Simulation summary

* Ni21Sb2P6 [Fm-3m], (111) surface, no spin: DFT-r2SCAN work function Φ 4.83 eV
* potassium zirconium telluride K2ZrTe3 [No. 14]: DFT-HSE06 calculated band gap Eg 0.73 eV
* intermetallic Fe7Ga [No. 123], (112) slab: DFT-r2SCAN work function Φ 4.75 eV
* Bi3PtGe6O18 [No. 1]: DFT-r2SCAN atomic volume 14.6 A^3/atom
* V2MoRe [Fm-3m], (110) surface: DFT-r2SCAN work function Φ 4.70 eV
* Tl2TiTeO6 [No. 146]: r2SCAN+rVV10 atomic volume 16.6 A^3/atom
* galenobismutite (PbBi2S4): DFT-r2SCAN density ρ 6.85 g/cm^3, formation energy ΔEcp relative to the most competing phases 0 meV per atom, E_coh 3.24 eV atom⁻¹ [lab value: density = 7.19 g/cm³ (galenobismutite, X-ray density, X-ray cell)]
* nickel cobalt rhodium sulfide NiCo8Rh15S32 [No. 166]: DFT-r2SCAN bulk modulus K 104 GPa